Simulation summary

Y2CaTe2Se2 (P2/m), point defect Bi_Se, 1 of 8 replaced by DFT-PBEsol => net spin moment of the cell 0.999 μB, largest spin moment on one atom 0.289 μB
BiTaO4 (I41/amd), (110) surface, 5.3 Å film by CHGNet 0.3.0+D3(BJ) (machine-learned potential) => surface energy 0.72 J/m²
chalcopyrite TlCuSe2 (110) surface, 4.1 Å thick layer by DFT-r2SCAN => mean distance to the nearest neighbour 2.400 Å, distance between the film's outermost nuclei 2.399 Å, shortest distance between two atoms 2.323 Å
ordered Si0.5Ge0.5 (11-20) surface (R3m), H-capped slab of thickness 6.0 Å by HSE06@PBE => computed band gap 2.08 eV [measured: Si0.5Ge0.5 (alloy, amorphous): optical gap = 1.45 eV (film, hydrogenated a-Si,Ge:H, about 50 at.% Ge, glow discharge, Tauc plot)]
PtWTe4 (P21/m) by DFT (LDA) (remark: doubtful: it includes the strain energy of another functional's geometry) => formation energy -0.09 eV per atom
TaTiSi4 (F222), point defect As_Si (14-fold site), 1 of 24 replaced by DFT-PBE (remark: doubtful: it includes the strain energy of another functional's geometry) => substitution energy 0.51 eV
ordered Pt5InAs0.5P0.5 (Pmmm), point defect As_In[0], periodic cell with 28 atoms by optB88-vdW => density of states within about 0.4 eV of the Fermi level 0.316 states/eV per atom
ordered In0.4Ga0.4Al0.2As (11-20) surface (R3m), 4.1 Å thick layer by AM05 => ionization potential 5.15 eV
ordered PbS0.5Te0.5 (11-20) surface (R-3m), 4.4 Å thick layer by PET-OMat-S (machine-learned potential) => surface energy 0.16 J/m²
MoCrN2 (P3m1) by MACE-MPA-0 (machine-learned potential) => formation energy -0.43 eV per atom
CaF2-type NiSi2 by revTPSS => density of states within about 0.4 eV of the Fermi level 0.298 states/eV per atom
InAl2PAs2 (I-4m2) by DFT-PBEsol (remark: without LO-TO splitting) => highest zone-center phonon frequency 397 cm⁻¹
LiGaTe2, (11-20) film, about 11 Å thick (on the ordered crystal's own axes), with S for the outermost Te by DFT-r2SCAN => ionization potential 5.39 eV
In2PAs (Pm), Ga substituting for In (site 6 of 6), 1 in 12 by PBE+D3(BJ) => computed gap between filled and empty levels 0.182 eV
TiTaGe2Si2 (F222), (110) surface, 4.2 Å film by DFT-PBEsol => density of states within about 0.2 eV of the Fermi level 0.470 states/eV per atom
Pt2Si (P-62m), (10-10) surface, 11.2 Å film by DFT-PBEsol => work function 5.21 eV [measured: Pt2Si (I4/mmm): work function = 5.6 eV]